formula & system & functional & remark & IR band intensity per simulation cell (electric field along the surface normal) [km/mol] \\
\hline
W(110) with 0.5 ML O in threefold hollows, (2×1) & band of the C-H stretch of CH3 bonded to N (mixed with the symmetric C-H stretch of CH3 bonded to Si; the higher in wavenumber of 2 such; one mode per cell) at the reacting site after the step SiMe3(NMe2) → SiMe3* + NMe2*, 1.1 nm² cell & rev-vdW-DF2 & not checked against measurements; the product may have lower forms & 17 \\
alpha-cristobalite SiO2 (101) surface carrying 4.9 × 10¹⁴ single silanols/cm² & band of the bend of OH bonded to Si (the higher in wavenumber of 2 such; one mode per cell) at the reacting site after the step O-HfBr3* + H2O → O-HfBr2(OH)* + HBr (earlier: HfBr4 binds at O-H and loses Br as HBr), 1.6 nm² cell & rev-vdW-DF2 & not checked against measurements; the product may have lower forms & 140 \\
Si0.5Ge0.5(100)-(2×1), with one H on each dimer atom & band of the antisymmetric N-C stretch of CH3 bonded to N (3 modes per cell) at the reacting site after the step Si-H* + Hf(NMe2)4 → Si-Hf(NMe2)3* + HNMe2, 1.2 nm² cell & r2SCAN+rVV10 & not checked against measurements; one random arrangement of the alloy; the product may have lower forms & 20 \\
(0001) face of beta-Si3N4 carrying 6.0 NH2 sites and 6.0 NH sites per nm² & band of the bend of CH bonded to two C (mixed with the C-C stretch of CH bonded to two C; the 4th highest in wavenumber of 9 such; one mode per cell) at the reacting site after the step N-H* + SiPh(OMe)3 → N-SiPh(OMe)2* + MeOH, 1.5 nm² cell & r2SCAN+rVV10 & not checked against measurements; the product may have lower forms & 0.3 \\